DFT results

When rhombohedral InZr$_3$F$_{15}$ (R$\bar{3}$c, #167) is calculated with DFT-r2SCAN, the Pugh's ratio B/G is 1.96, the speed of longitudinal sound waves is 5.95 km s⁻¹, the transverse speed of sound is 3.28 km s⁻¹, the mean acoustic wave velocity is 3.65 km s⁻¹, the Debye characteristic temperature is 469 K and the glass limit of κ$_{lat}$ is 1.3 W m⁻¹ K⁻¹.
When orthorhombic Ti$_3$PdPt$_2$In$_2$Al (Amm2, #38) is calculated with DFT-r2SCAN (remark: metallic, and in good metals electrons carry most of the heat), the Pugh's ratio B/G is 2.27, the speed of longitudinal sound waves is 4.93 km s⁻¹, the transverse speed of sound is 2.60 km s⁻¹, the mean acoustic wave velocity is 2.90 km s⁻¹, the Debye characteristic temperature is 337 K and the glass limit of κ$_{lat}$ is 0.86 W m⁻¹ K⁻¹.